DFT results

* MgGa2Br8 (C2/c): r2SCAN+rVV10 mean Bader basin volume (Mg) 6.0 Å³, mean Bader basin volume (Ga) 12.6 Å³, mean Bader basin volume (Br) 37.5 Å³
* MAX-phase Sc₂GaC: r2SCAN mean Bader basin volume (Sc) 10.9 Å³, mean Bader basin volume (Ga) 29.7 Å³, mean Bader basin volume (C) 17.4 Å³
* monoclinic C₁₀H₈Cl₂Fe (No. 15): r2SCAN+rVV10 mean Bader basin volume (Fe) 10.2 Å³, mean Bader basin volume (C) 10.1 Å³, mean Bader basin volume (H) 6.1 Å³, mean Bader basin volume (Cl) 29.0 Å³
* Sc2Ni (C2/m): r2SCAN mean Bader basin volume (Sc) 15.8 Å³, mean Bader basin volume (Ni) 26.1 Å³
* rhombohedral Ag1 Zn16 Zr2 (No. 160): r2SCAN mean Bader basin volume (Zr) 16.7 Å³, mean Bader basin volume (Ag) 18.3 Å³, mean Bader basin volume (Zn) 14.4 Å³
* BaPbMnSe3 (Cmcm): r2SCAN+rVV10 mean Bader basin volume (Ba) 28.2 Å³, mean Bader basin volume (Pb) 24.7 Å³, mean Bader basin volume (Mn) 14.6 Å³, mean Bader basin volume (Se) 35.8 Å³
* hexagonal Mg1 Pd6 Te2 (No. 189): r2SCAN mean Bader basin volume (Mg) 5.1 Å³, mean Bader basin volume (Pd) 18.4 Å³, mean Bader basin volume (Te) 19.8 Å³
* monoclinic Ga1 In5 Mg6 (No. 12): r2SCAN mean Bader basin volume (Mg) 8.4 Å³, mean Bader basin volume (In) 37.5 Å³, mean Bader basin volume (Ga) 34.0 Å³
* monoclinic Au3 La6 N1 (No. 14): r2SCAN mean Bader basin volume (La) 27.3 Å³, mean Bader basin volume (Au) 36.6 Å³, mean Bader basin volume (N) 15.6 Å³
* triclinic C₅H₁₁Cl₂O₃V (No. 2): r2SCAN+rVV10 mean Bader basin volume (V) 7.4 Å³, mean Bader basin volume (H) 6.6 Å³, mean Bader basin volume (C) 8.1 Å³, mean Bader basin volume (O) 13.9 Å³, mean Bader basin volume (Cl) 29.7 Å³
* monoclinic Cl6 Cs2 Li1 Mn1 (No. 12): r2SCAN+U+rVV10 mean Bader basin volume (Cs) 36.0 Å³, mean Bader basin volume (Li) 3.4 Å³, mean Bader basin volume (Mn) 9.4 Å³, mean Bader basin volume (Cl) 30.0 Å³
* triclinic C₆H₆AgClN₄O₄ (No. 2): r2SCAN+rVV10 mean Bader basin volume (Ag) 21.4 Å³, mean Bader basin volume (C) 9.4 Å³, mean Bader basin volume (O) 16.8 Å³, mean Bader basin volume (N) 12.1 Å³, mean Bader basin volume (H) 5.0 Å³, mean Bader basin volume (Cl) 5.5 Å³
* tetragonal Co2 Ni9 Zn1 (No. 123): r2SCAN mean Bader basin volume (Co) 10.3 Å³, mean Bader basin volume (Ni) 10.9 Å³, mean Bader basin volume (Zn) 10.4 Å³
* monoclinic C1 P2 Pu2 Ru2 (No. 12): r2SCAN mean Bader basin volume (Pu) 19.7 Å³, mean Bader basin volume (Ru) 15.7 Å³, mean Bader basin volume (C) 11.2 Å³, mean Bader basin volume (P) 18.0 Å³
* CoGe (P6/mmm): r2SCAN mean Bader basin volume (Co) 11.1 Å³, mean Bader basin volume (Ge) 15.8 Å³
* trigonal Bi1 Co1 O6 Te1 (No. 163): r2SCAN+U mean Bader basin volume (Bi) 17.6 Å³, mean Bader basin volume (Co) 7.2 Å³, mean Bader basin volume (Te) 8.6 Å³, mean Bader basin volume (O) 13.0 Å³